First-principles data

With RPBE//r2SCAN+rVV10, we obtain for the removal of one surface atom as Nb(g) on Br/Nb(110) with 9.8 Br atoms nm⁻² adsorbed on the originally clean surface (periodic surface cell, 0.92 nm² in area) (remark: not checked against measurements; an upper bound) a removal energy (at the easiest site found, with any ligands taken from the surface) of 5.80 eV.
Calculations on the removal of one surface atom as H2O(g) on initially clean (010) facet of α-phase MoO3 with HBr adsorbed to a surface density of 10.8 × 10¹⁴ molecules/cm² (periodic surface cell, 1.29 nm² in area) with rev-vdW-DF2//r2SCAN+rVV10 (remark: not checked against measurements; a rebuilt layer, which a real surface needn't reach; an upper bound; the slab may be too thin) yield a removal energy (at the easiest site found, with any ligands taken from the surface) of 0.88 eV.
Calculations on the removal of one surface atom as Ge(g) on Ge(110) with 1 ML on-top H (one per top Ge) and 8.8 O/nm² adsorbed (periodic surface cell, 1.36 nm² in area) with rev-vdW-DF2//r2SCAN+rVV10 (remark: not checked against measurements; an upper bound) yield a removal energy (at the easiest site found, with any ligands taken from the surface) of 5.11 eV.
With r2SCAN+rVV10, we obtain for the removal of one surface atom as RhF(g) on initially bare Rh(100), after adsorbing 20.9 F per nm² (1.15 nm² cell) (remark: not checked against measurements; a rebuilt layer, which a real surface needn't reach; an upper bound; its electronic state is in doubt; r2SCAN+rVV10's magnetism here may be an artefact) a removal energy (at the easiest site found, with any ligands taken from the surface) of 5.58 eV.